DFT results

* trigonal TiPdTe4 (space group P-3m1, #164), Ni atom occupying a Pd lattice site (NiPd), 1 in 4: r2SCAN+rVV10 density of states within about 0.4 eV of the Fermi level 0.604 states/eV per atom
* Ti2W4CN5 (space group P3m1), Cl substituting for C, 1 in 4: r²SCAN (remark: doubtful: the cell may not be fully relaxed) density of states within about 0.4 eV of the Fermi level 0.338 states/eV per atom